Computed values

Within ωB97X-D3(BJ), the reactant complex of the gas-phase ligand exchange TaF5 + Al(CH3)2Cl → TaClF4 + Al(CH3)2F (singlet) is found to have a length of the Ta–F bond that is cleaved in the reaction of 2.08 Å, a Ta–F Mayer BO (bond cleaved in the reaction) of 0.47, a length of the Al–Cl bond that is cleaved in the reaction of 2.10 Å, an Al–Cl Mayer BO (bond cleaved in the reaction) of 1.19, a Ta–Cl separation for the bond created by the reaction of 4.32 Å and a Mayer bond order (MBO) of the Ta–Cl bond created during the reaction of 0.00.

Within HSE06-D3(BJ) on r²SCAN+rVV10 geometries, a stack of α-In2Se3-type Ga2Se3 (fourfold side up), α-In2Se3-type Ga2Se3 (fourfold side up) and α-In2Se3-type Ga2Se3 (fourfold side down) (bottom to top) in AcBbA BaCcB CaAbC stacking (sites lettered from the bottom, anions in capitals) (remark: not checked against measurements) is found to have an electrostatic potential jump from the vacuum below to the vacuum above of 1279.5 mV and an OOP 2D polarization (positive when pointing up) of 11.329 pC/m.

zinc-blende ZnS(110), with one H2S for each top Zn, a third of them split into SH and H was studied in HSE06//r²SCAN+rVV10 (remark: the surface is metastable, as it has a lower form; a thin slab's edges, which may be those of its other face), where its valence-band maximum (VBM) referenced to the vacuum level equals -6.06 eV and its absolute CBM position (vacuum level at 0) equals -2.33 eV.

MoOCl4 adsorbed on Si-terminated tetragonal MoSi2(112) precovered with 16.9 Si per nm² (1.24 nm² cell) was studied in r²SCAN+rVV10//rev-vdW-DF2 (remark: the same calculation in rev-vdW-DF2 missed its lab check on clean surfaces; the surface itself rearranges; the layer rearranges into a lower form than its reference; the layer has a lower arrangement that the search missed), where its surface binding energy of the adsorbate, E<sub>b</sub> (negative if bound) equals -3.10 eV.

Within a mean-field microkinetic model on r²SCAN+rVV10//rev-vdW-DF2 (worse than guessing on published processes), thermal ALD of NbSi2 on Si-terminated NbSi2(10-12) from NbBr5, then SiHCl3, then H2 (doses: 10 Pa for 2 s then 100 Pa for 10 s then 100 Pa for 10 s, with 5 s purges) (remark: this model missed its lab check; some by-products' volatility is assumed; saturation is unsure, as dense layers rebuild the surface; etching; that may be false, as this functional puts deposition too far uphill; the amount may depend on the film's assumed reach) is found to have a net areal density of Nb atoms added per cycle at 300 °C of -4.9 atoms/nm², a net areal density of Si atoms added per cycle at 300 °C of -9.9 atoms/nm², a net areal density of Nb atoms added per cycle at 400 °C of -5.0 atoms/nm² and a net areal density of Si atoms added per cycle at 400 °C of -10 atoms/nm².

Within r²SCAN ΔSCF, an In atom (neighbours O at 2.12, 2.23, 2.25, 2.25 and 2.32 Å; H at 1.78 Å; nearest metal Zn at 3.06 Å; 1.78 Å from the defect) at interstitial H (charge -1; as H on metal; nearest metals In at 1.8 Å, In at 2.0 Å, In at 2.8 Å, In at 3.0 Å and In at 3.4 Å) in amorphous In-Ga-Zn oxide (In:Ga:Zn = 3:1:2) (remark: not checked against measurements; a learned potential made the glass; usually not the lowest form at this charge; includes a lasting rearrangement of the glass; without the cell's charged background, about 0.2 eV higher per unit of positive charge) is found to have an In 3d binding energy relative to the average for indium in the defect-free film of -0.15 eV.

the WF<sub>2</sub>⁺ + OH dissociation channel of isolated WF<sub>2</sub>(OH)⁺ was studied in ωB97M-V//ωB97X-D3(BJ) (remark: not checked against measurements; a ground state's spin is unsure; spin-contaminated), where its dissociation energy D_0 equals 5.35 eV.

Within harmonic transition-state theory on rev-vdW-DF2, the reaction Pt(MeCp)* → Pt* + (MeCp)* on Si-terminated PtSi(011) (axes b < a < c) (remark: this method missed its lab check on barriers; the saddle is mainly another motion than the bond's breaking) is found to have a lg(k<sub>fwd</sub>/s⁻¹) at 200 °C of 6.6, a lg(k<sub>fwd</sub>/s⁻¹) at 300 °C of 7.7, a lg(k<sub>fwd</sub>/s⁻¹) at 400 °C of 8.5 and a log10 of the site-normalized backward rate constant in s⁻¹ at unit coverages, 300 °C of 11.1.